DFT results

formula  space group  case  method  remark  result
Ge2 Sb1 Sc1 Te5  P3m1  +2.4% (0001) biaxial strain  DFT-r2SCAN  -  computed band gap 0.4 eV
Cr1 Mo5 N8 Zr2  P2/m  at a pressure of 3 GPa  vdW-DF2  -  density of states within about 0.4 eV of the Fermi level 0.534 states/eV per atom
NiSi2  Fm-3m  -3% uniaxial strain along [001]  DFT-PBE  -  density of states within about 0.2 eV of the Fermi level 0.296 states/eV per atom; mean Fermi velocity 6.802 10⁵ m/s; energy relative to the unstrained cell 2.458 meV/atom; uniaxial stress, positive in tension -2.183 GPa
InGaPSb  Pm  -1.5% biaxial strain in the (001) plane  SevenNet-0 (machine-learned potential)  -  energy relative to the unstrained cell 2.741 meV/atom; mean in-plane stress, positive in tension -1.048 GPa
Al2 La1 Lu1 O6  P4/mmm  at a pressure of 7.5 GPa  DFT-PBEsol  doubtful  hole mass (harmonic mean over directions) 0.850 m_e
Pb2HfNbO6  P4/mmm  +1.5% biaxial strain in the (100) plane  DFT-PBEsol  -  lattice constant c 8.268 Å; density 9.400 g/cm³; mean distance to the nearest neighbour 2.203 Å; shortest distance from Hf to its first shell of neighbours 2.019 Å; longest distance from Hf to its first shell of neighbours 2.107 Å; strain normal to the (100) plane -0.874 %
Nb1 O5 Ta1  P1  -  DFT-PBE  doubtful: it includes the strain energy of another functional's geometry  formation energy -2.7 eV per atom
NbNi3  Pmmn  +2.4% biaxial strain in the (010) plane, other dimensions held  PET-MAD-S 1.6 (machine-learned potential)  -  energy relative to the unstrained cell 20.52 meV/atom; mean in-plane stress, positive in tension 10.94 GPa
Nb1 O8 V2 W1  Pmmm  -  DFT-PBE  -  computed band gap 0.0 eV
Co3 Ni1 Si8  Pm-3m  uniaxial strain ε = -1% along [110]  GFN1-xTB (tight binding)  -  energy relative to the unstrained cell 0.279 meV/atom; uniaxial stress, positive in tension -0.774 GPa
Cd4 Mg1 S5  I-4m2  -  DFT-PBE  -  hole mass (harmonic mean over directions) 0.404 m_e
Al1 Be4 Cu1  F-43m  -  DFT-PBE  -  volume 10 Å³ per atom
Pb2RuTaO6  P4/mmm  -  MACE-MPA-0 (machine-learned potential)  -  formation energy -1.8 eV per atom
Cd4 S1 Se1 Te2  Pm  -  DFT-PBEsol  -  shear modulus (Hill average) 14.06 GPa; Young's modulus (Hill average) 38.34 GPa
NaInSTe  I212121  -  DFT-PBEsol  -  formation energy -0.7 eV per atom
O8 Ta3 V1  Cmmm  -  PET-OMat-S (machine-learned potential)  without LO-TO splitting  highest zone-center phonon frequency 757 cm⁻¹